Simulation summary

An O atom (bonded to 1 Ga and 2 Zn at 1.81 to 1.98 Å) in low-density a-InGaZnO4 (ρ = 4.75 g/cm³) (pristine, quenched model 1) was studied in LAK on r²SCAN geometries (remark: such values missed their lab check; a learned potential made the glass), where its ¹⁷O C_Q equals 4.77 MHz. Within HSE06 on r²SCAN geometries, an O atom (bonded to 2 In and 2 Zn at 1.90 to 2.18 Å) in amorphous indium zinc oxide with an atomic In:Zn ratio of 1:3 (pristine, quenched model 3) (remark: such values missed their lab check; a learned potential made the glass; the sign means little, as η is near 1) is found to have a ¹⁷O C_Q of -2.13 MHz. An O atom (bonded to 2 Ga and 2 Zn; 3.30 Å from the defect) at interstitial H (charge -1; as H on metal; nearest metals Zn at 1.6 Å, Zn at 1.7 Å, Zn at 2.9 Å, Ga at 3.0 Å and Zn at 3.2 Å) in amorphous Ga-Zn oxide (Ga:Zn = 1:2) was studied in LAK on r²SCAN geometries (remark: such values missed their lab check; a learned potential made the glass; usually not the lowest form at this charge), where its ¹⁷O C_Q equals 4.53 MHz. Within LAK on r²SCAN geometries, an O atom (bonded to 3 In at 1.98 to 2.07 Å) in amorphous indium gallium oxide with an atomic In:Ga ratio of 3:1 (pristine, quenched model 2) (remark: such values missed their lab check; a learned potential made the glass) is found to have a ¹⁷O C_Q of 5.11 MHz. Within r²SCAN, an O atom (bonded to 4 In; 3.63 Å from the defect) at interstitial H (charge -1; as a hydroxyl; nearest metals In at 2.7 Å, In at 2.9 Å, In at 2.9 Å, In at 3.0 Å and In at 3.2 Å) in In2O3 (amorphous) (remark: such values missed their lab check; a learned potential made the glass; the structure isn't a minimum in HSE06; it may ionize in a larger cell; metals trap two of the electrons, and in HSE06 such forms are almost never as stable as charge +1; includes a lasting rearrangement of the glass) is found to have a ¹⁷O C_Q of -3.10 MHz and a quadrupolar asymmetry parameter η_Q of 0.55. An O atom (bonded to 1 Ga and 3 Zn; 2.92 Å from the defect) at an O vacancy holding two H (charge 0; as two H on metals; the missing O was bonded to 4 Zn; nearest metals Zn at 1.9 Å, Zn at 2.0 Å, Zn at 2.1 Å, Zn at 2.1 Å and Zn at 3.7 Å) in amorphous InGaZnO_x (In/Ga/Zn molar ratio 1/1/4) was studied in LAK on r²SCAN geometries (remark: such values missed their lab check; a learned potential made the glass; includes a lasting rearrangement of the glass), where its ¹⁷O C_Q equals -1.02 MHz. An O atom (bonded to 1 In and 3 Zn; 3.11 Å from the defect) at interstitial H (charge +1; as a hydroxyl; nearest metals Ga at 2.5 Å, Zn at 2.6 Å, In at 2.7 Å, Zn at 2.8 Å and In at 3.0 Å) in amorphous InGaZnO_x (In/Ga/Zn molar ratio 2/1/1) was studied in r²SCAN (remark: such values missed their lab check; a learned potential made the glass; includes a lasting rearrangement of the glass), where its ¹⁷O C_Q equals -2.01 MHz and its quadrupolar asymmetry parameter η_Q equals 0.59. An O atom (bonded to 3 Ga; 2.72 Å from the defect) at interstitial H (charge +1; as a hydroxyl; nearest metals Ga at 2.5 Å, Ga at 2.6 Å, Ga at 2.6 Å, Ga at 3.2 Å and Ga at 3.3 Å) in Ga2O3 (amorphous) was studied in HSE06 on r²SCAN geometries (remark: such values missed their lab check; a learned potential made the glass), where its ¹⁷O C_Q equals 4.87 MHz. An O atom (bonded to 2 In and 1 Ga at 1.91 to 2.11 Å) in amorphous In-Ga-Zn oxide (In:Ga:Zn = 2:2:1) (defect-free, quenched sample 6) was studied in r²SCAN with semicore states (remark: such values missed their lab check; a learned potential made the glass), where its ¹⁷O C_Q equals 5.18 MHz. Within r²SCAN, an O atom (bonded to 1 In, 1 Ga and 1 Zn; 3.94 Å from the defect) at interstitial H (charge +1; as a hydroxyl; nearest metals Zn at 2.3 Å, Zn at 2.4 Å, In at 2.7 Å, In at 2.8 Å and Ga at 2.9 Å) in amorphous InGaZnO_x (In/Ga/Zn molar ratio 4/2/3) (remark: such values missed their lab check; a learned potential made the glass; the structure isn't a minimum in HSE06; includes a lasting rearrangement of the glass) is found to have a ¹⁷O C_Q of 4.40 MHz and a quadrupolar asymmetry parameter η_Q of 0.62. Within HSE06 on r²SCAN geometries, an O atom (bonded to 1 Ga and 2 Zn at 1.85 to 1.93 Å) in amorphous InGaZnO_x (In/Ga/Zn molar ratio 1/3/2) (pristine, quenched model 2) (remark: such values missed their lab check; a learned potential made the glass) is found to have a ¹⁷O C_Q of 4.23 MHz. An O atom (bonded to 2 Ga and 2 Zn; 3.43 Å from the defect) at interstitial H (charge -1; as H on metal; nearest metals In at 1.7 Å, Zn at 2.8 Å, In at 3.1 Å, Ga at 3.2 Å and Ga at 3.2 Å) in amorphous InGaZnO_x (In/Ga/Zn molar ratio 3/2/1) was studied in LAK on r²SCAN geometries (remark: such values missed their lab check; a learned potential made the glass; usually not the lowest form at this charge), where its ¹⁷O C_Q equals -3.09 MHz. An O atom (bonded to 2 In and 2 Ga; 2.65 Å from the defect) at an O vacancy (charge +2; the missing O was bonded to 2 In and 1 Ga; nearest metals Ga at 1.8 Å, In at 2.5 Å, In at 2.6 Å, In at 2.9 Å and In at 3.4 Å) in amorphous indium gallium oxide with an atomic In:Ga ratio of 2:1 was studied in r²SCAN (remark: such values missed their lab check; a learned potential made the glass; includes a lasting rearrangement of the glass), where its ¹⁷O C_Q equals 4.02 MHz and its quadrupolar asymmetry parameter η_Q equals 0.40. Within LAK on r²SCAN geometries, an O atom (bonded to 2 Ga and 1 Zn; 2.82 Å from the defect) at an O vacancy holding two H (charge 0; as two H on metals; the missing O was bonded to 1 In, 1 Ga and 1 Zn; nearest metals Ga at 2.2 Å, Zn at 2.2 Å, In at 2.3 Å, Zn at 3.3 Å and Zn at 3.5 Å) in amorphous InGaZnO_x (In/Ga/Zn molar ratio 1/3/6) (remark: such values missed their lab check; a learned potential made the glass) is found to have a ¹⁷O C_Q of 4.08 MHz. An O atom (bonded to 2 In and 2 Ga; 2.73 Å from the defect) at an O vacancy holding two H (charge 0; as two H on metals; the missing O was bonded to 1 In and 2 Ga; nearest metals Ga at 1.8 Å, In at 2.1 Å, Ga at 2.9 Å, Ga at 3.0 Å and Ga at 3.3 Å) in amorphous indium gallium oxide with an atomic In:Ga ratio of 1:1 was studied in r²SCAN (remark: such values missed their lab check; a learned potential made the glass; includes a lasting rearrangement of the glass), where its ¹⁷O C_Q equals -2.67 MHz and its quadrupolar asymmetry parameter η_Q equals 0.42. Within LAK on r²SCAN geometries, an O atom (bonded to 3 In and 1 Zn; 3.15 Å from the defect) at interstitial H (charge +1; as a hydroxyl; nearest metals Zn at 2.5 Å, In at 2.6 Å, In at 2.6 Å, Zn at 2.6 Å and Zn at 2.9 Å) in amorphous indium zinc oxide with an atomic In:Zn ratio of 1:1 (remark: such values missed their lab check; a learned potential made the glass; includes a lasting rearrangement of the glass) is found to have a ¹⁷O C_Q of -1.96 MHz. An O atom (bonded to 3 In and 1 Zn at 1.94 to 2.47 Å) in amorphous InGaZnO_x (In/Ga/Zn molar ratio 2/1/3) (pristine, quenched model 2) was studied in LAK on r²SCAN geometries (remark: such values missed their lab check; a learned potential made the glass), where its ¹⁷O C_Q equals 2.72 MHz. An O atom (bonded to 2 Ga and 2 Zn at 1.87 to 2.27 Å) in amorphous InGaZnO_x (In/Ga/Zn molar ratio 5/1/3) (pristine, quenched model 2) was studied in r²SCAN (remark: such values missed their lab check; a learned potential made the glass), where its ¹⁷O C_Q equals 3.23 MHz and its quadrupolar asymmetry parameter η_Q equals 0.81. Within r²SCAN, an O atom (bonded to 1 In, 1 Ga and 1 Zn at 1.84 to 2.15 Å) in amorphous In-Ga-Zn oxide (In:Ga:Zn = 5:1:6) (defect-free, quenched sample 1) (remark: such values missed their lab check; a learned potential made the glass) is found to have a ¹⁷O C_Q of 5.16 MHz and a quadrupolar asymmetry parameter η_Q of 0.45. An O atom (bonded to 3 In; 3.22 Å from the defect) at an O vacancy (charge 0; the missing O was bonded to 1 In and 2 Ga; nearest metals Ga at 1.2 Å, In at 1.9 Å, Ga at 2.1 Å, Ga at 3.3 Å and Zn at 3.4 Å) in amorphous In-Ga-Zn oxide (In:Ga:Zn = 2:1:2) was studied in LAK on r²SCAN geometries (remark: such values missed their lab check; a learned potential made the glass; it may ionize in a larger cell), where its ¹⁷O C_Q equals 4.28 MHz. An O atom (bonded to 2 Ga and 1 Zn at 1.82 to 1.96 Å) in amorphous gallium zinc oxide with an atomic Ga:Zn ratio of 5:1 (pristine, quenched model 1) was studied in LAK on r²SCAN geometries (remark: such values missed their lab check; a learned potential made the glass), where its ¹⁷O C_Q equals 4.24 MHz. Within r²SCAN, an O atom (of a hydroxyl; neighbours Zn at 2.12 Å (which has 4 O), In at 2.19 Å (5 O), In at 2.20 Å (6 O); H at 0.982 Å; 0.98 Å from the defect) at interstitial H (charge +1; as a hydroxyl; nearest metals In at 2.5 Å, In at 2.6 Å, Zn at 2.8 Å, In at 3.1 Å and Ga at 3.3 Å) in amorphous InGaZnO_x (In/Ga/Zn molar ratio 10/1/1) (remark: such values missed their lab check; a learned potential made the glass) is found to have a ¹⁷O C_Q of -5.61 MHz and a quadrupolar asymmetry parameter η_Q of 0.49. Within r²SCAN with semicore states, an O atom (bonded to 3 In and 1 Zn at 1.98 to 2.46 Å) in amorphous InGaZnO_x (In/Ga/Zn molar ratio 3/1/1) (pristine, quenched model 3) (remark: such values missed their lab check; a learned potential made the glass) is found to have a ¹⁷O C_Q of 2.74 MHz. Within LAK on r²SCAN geometries, an O atom (bonded to 3 In at 2.03 to 2.10 Å) in amorphous In-Ga-Zn oxide (In:Ga:Zn = 3:1:2) (defect-free, quenched sample 5) (remark: such values missed their lab check; a learned potential made the glass) is found to have a ¹⁷O C_Q of 4.99 MHz.